InGaP₂ (P3m1, #156) by GGA-PBEsol → V/N 22.7 Å³/atom
Mg2Cd2S3Se (Cmm2) by PET-OMat-S (machine-learned potential) → ΔE vs. Amm2 order -0.885 meV atom⁻¹
ZrW₃Si₂ (Fmm2, #42), lattice fixed to that of ZrTa₃Si₂ by GGA-PBEsol → electronic DOS in a window of about ±0.2 eV centered on the Fermi energy 0.831 states/eV per atom
RuGa₂ (Fddd, #70), (001) in-plane biaxial strain of +1% by HSE → computed band-gap energy 0.67 eV [experiment: unstrained RuGa2 (Fddd): optical gap 0.85 eV (298 K)]